First-principles data

Ga7P3Sb4 (space group R3m) (-1% uniaxial strain along [0001]) was studied in BLYP+D3(BJ), where its strain energy equals 0.881 meV atom⁻¹ and its uniaxial stress σ (positive in tension) equals -1.153 GPa.

MoTaAs3 (space group C2/m) (+0.5% uniaxial strain along [100]) was studied in PET-MAD-S 1.6 (machine-learned potential), where its strain energy equals 0.169 meV atom⁻¹ and its uniaxial stress σ (positive in tension) equals 0.587 GPa.

antiperovskite La3InN (space group Pm-3m) (-1% biaxial strain in the (001) plane) was studied in MACE-MPA-0 (machine-learned potential), where its strain energy equals 1.966 meV atom⁻¹ and its ⟨σ_∥⟩ (tension positive) equals -1.194 GPa.

Zn3P2O8 (space group C2/c) (-1.2% uniaxial strain along [001]) was studied in MACE-MPA-0 (machine-learned potential), where its strain energy equals 0.194 meV atom⁻¹ and its uniaxial stress σ (positive in tension) equals -0.368 GPa.